DFT results

[r2SCAN] tetragonal BaHfO6SnSr [#129]: volume = 14 Å³/atom
[PET-OMat-S (machine-learned potential)] tetragonal Cd3Pb3S2Se4 [#99] (remark: without LO-TO splitting): highest optical phonon frequency at Γ = 236 1/cm